{"formula": "ZrPd5Ag2", "sg": "I4/mmm", "xc": "DFT (PBEsol)", "density of states within about 0.4 eV of the Fermi energy [states/eV per atom]": 0.368}